Computed values

With DFT (PBEsol), we obtain for a (11-20)-oriented Sc2AsTe surface (P6_3/mmc, hexagonal) (9.8 Å thick) a γ_surf of 1.16 J/m2.